Simulation summary

amorphous GeO$_2$ network, reaction Ge-O + HCl → Ge-Cl + H-O of one molecule with one Ge-O bond, at one 1.75 Å bond picked for a low transition state, with the attacked Ge bonded to 4 O, and the leaving O to 2 Ge at an angle of 128° to the bond, at the transition state / r²SCAN+rVV10 (remark: a learned potential made the glass; other bonds change too; the highest of 2 saddles; a higher saddle may lie on the way) / distance between the attacked Ge and the leaving O: 2.01 angstrom / distance between the attacked Ge and the Cl of the molecule: 2.28 angstrom / separation of the migrating hydrogen from the molecule-derived chlorine: 2.53 angstrom / O···H distance (leaving atom to transferred atom): 0.99 angstrom